Simulation summary

Q: What does r²SCAN give for Sr4CaFe2O6S2 (space group P-4m2)?
A: The CBM effective mass is 16.00 m0.

Task: estimate the r²SCAN result for AcAlTeO6 (space group P-31c).
Answer: CBM effective mass 0.54 m0

Task: estimate the r²SCAN result for orthorhombic Au1 O1 Te1 Y1 (space group #67).
Answer: CBM effective mass 0.62 m0

Q: What does r²SCAN give for rhombohedral Ca1 Mg2 O6 W1 (space group #146)?
A: The CBM effective mass is 5.40 m0.

Task: estimate the r²SCAN result for orthorhombic F2 S3 Sn1 Sr2 (space group #62).
Answer: CBM effective mass 0.89 m0

Task: estimate the r2SCAN+rVV10 result for triclinic C₄H₈BF₄N₅ (space group #2).
Answer: CBM effective mass 13.00 m0

Task: estimate the r2SCAN+rVV10 result for hexagonal LaCl₃ (space group #176).
Answer: CBM effective mass 38.00 m0

Q: What does r2SCAN+rVV10 give for monoclinic K3 Nd1 P2 S8 (space group #14)?
A: The CBM effective mass is 1.40 m0.

Q: What does r²SCAN give for monoclinic Ba4 F10 Na1 (space group #12)?
A: The CBM effective mass is 5.20 m0.

Q: What does r²SCAN give for monoclinic Am1 K3 O4 (space group #13)?
A: The CBM effective mass is 6.20 m0.

Q: What does r²SCAN give for trigonal Ca1 Ir1 O6 Sn1 (space group #163)?
A: The CBM effective mass is 1.80 m0.

Q: What does r2SCAN+U give for monoclinic Cl4 F2 K2 V1 (space group #12)?
A: The CBM effective mass is 20.00 m0.